DFT results

0.25 ML O(fcc)/Ir(111)-(2×2), O atom (in CO; bonded to C) of reacted Mo(CO)6 (split into C5MoO5 (on Ir and O) and CO (on Ir)), at a coverage of 0.98/nm² by RPBE ΔSCF on r2SCAN+rVV10 geometries (remark: not checked against measurements; other products may be lower) → core-level O 1s binding-energy shift (relative to O bonded to C in gaseous hexacarbonylmolybdenum, after adding the adsorbate-free surface's work function) -3.84 eV
(Y, P) co-doped monoclinic Hf₀.₅Zr₀.₅O₂ (P21/c) with 9.38% Y and 9.38% P on the cation sites, unstressed, disorder represented by a single Hf₁₃Zr₁₃Y₃P₃O₆₄ quasirandom cell by r2SCAN+rVV10 (remark: a more distorted form of the stress-free monoclinic phase is lower) → effective coordination number of Y 6.3, mean bond length of Y 2.235 Å, effective coordination number of Hf 6.1, mean bond length of Hf 2.104 Å, effective coordination number of Zr 6.5, mean bond length of Zr 2.130 Å
face-centered cubic Rh, Va_Rh–Ni_Rh center, lowest-energy state along the hop path by RPBE (remark: the same calculation in PBEsol missed its lab check) → relaxation volume -7.2 Å³
an isolated pair of neutral Mn and Re atoms, lowest electronic state found, head-on collision, by centre-of-mass energy by scalar-relativistic MP2 (remark: not checked against measurements; lacks spin-orbit coupling, which matters here; less sure, as one determinant describes the pair poorly; far from CCSD(T), as second order isn't enough) → distance of closest approach (at 3 eV) 1.932 Å